Calculated properties

trigonal RbAg₃O₂ (P3̄m1, #164) by revPBE -> energy of formation -0.40 eV/atom
hexagonal NbReS₄ (P6̄m2, #187) by PBE+D3(BJ) -> energy of formation -0.80 eV/atom
tetragonal SnGe₂ (I4/mmm, #139) by DFT (LDA) -> energy of formation 0.28 eV/atom
Cd3InScO6 (R3m) by SevenNet-l3i5 (machine-learned potential) -> energy of formation -1.63 eV/atom
antiperovskite Sr₃PbO by DFT (PBEsol) -> energy of formation -1.52 eV/atom
HfSiC2 (P3m1) by TPSS (remark: doubtful: it includes the strain energy of another functional's geometry) -> energy of formation -0.16 eV/atom
Pd6TlBBi (P-6) by SevenNet-l3i5 (machine-learned potential) -> energy of formation -0.17 eV/atom
PdNi6CuIn4 (Pmm2) by DFT (r2SCAN) -> energy of formation -0.03 eV/atom
Zn2Bi (P6/mmm) by PET-OMat-S (machine-learned potential) -> energy of formation 0.19 eV/atom
trigonal In₄Te₂SeS (P3m1, #156), P3m1 order with 12% unlike pairs by PBE+D3(BJ) -> energy of formation -0.37 eV/atom
monoclinic In₅Ga₃Se₅S₃ (Pm, #6) by SevenNet-0+D3(BJ) (machine-learned potential) -> energy of formation -0.56 eV/atom
tetragonal Co₄Ti₄Si₇ (I4/mmm, #139) by DFT (PBE) -> energy of formation -0.76 eV/atom
rhombohedral TaSi₄C₅ (R3m, #160) by DFT (r2SCAN) (remark: doubtful: it includes the strain energy of another functional's geometry) -> energy of formation -0.19 eV/atom
Sn2HfGeAs4 (Cm) by DFT (PBE) -> energy of formation -0.01 eV/atom
CoAg2Cu5 (P3m1) by PET-OMat-S (machine-learned potential) -> energy of formation 0.16 eV/atom
cubic Mg₃Cr₂Si (Fd3̄m, #227) by DFT (PBE) -> energy of formation 0.09 eV/atom
In2NP (R3m) by SevenNet-0 (machine-learned potential) -> energy of formation 0.11 eV/atom
CaTlAlN2 (Cm) by DFT (PBEsol) -> energy of formation -0.55 eV/atom
SrPbTi2O6 (Imm2) by SevenNet-0 (machine-learned potential) -> energy of formation -2.76 eV/atom
tetragonal BaCaHf₂O₆ (P4/mmm, #123) by DFT (PBE) (remark: doubtful: it includes the strain energy of another functional's geometry) -> energy of formation -3.28 eV/atom
hexagonal Ni₄SiGe (P6̄m2, #187) by MACE-MPA-0 (machine-learned potential) -> energy of formation -0.38 eV/atom
W2GeSi3 (Cm) by DFT (PBE) -> energy of formation -0.21 eV/atom
rhombohedral TiNbCSi (R3m, #160) by PET-OMat-S (machine-learned potential) -> energy of formation -0.59 eV/atom
trigonal Dy₂Ti₃Ni₇ (P3̄m1, #164) by DFT (PBE) -> energy of formation -0.28 eV/atom
orthorhombic GaAl₃Sb₄ (Amm2, #38) by rev-vdW-DF2 -> energy of formation -0.19 eV/atom
Sc6NiTe2 (P-62m) by DFT (PBEsol) -> energy of formation -0.73 eV/atom
trigonal Mo₂S₃Se (P3̄m1, #164) by DFT (r2SCAN) (remark: doubtful: it includes the strain energy of another functional's geometry) -> energy of formation -0.90 eV/atom
PdPt3GeSi3 (Pm) by SevenNet-l3i5 (machine-learned potential) -> energy of formation -0.61 eV/atom
orthorhombic Ru₃Co₅ (Pmm2, #25) by DFT (LDA) (remark: doubtful) -> energy of formation 0.10 eV/atom
Li4Zn2PbSn (R-3m) by SevenNet-l3i5 (machine-learned potential) -> energy of formation -0.24 eV/atom
trigonal Si₃C (P3m1, #156) by DFT (LDA) -> energy of formation 0.29 eV/atom
MgPbSe2 (R3m) by DFT (LDA) -> energy of formation -0.71 eV/atom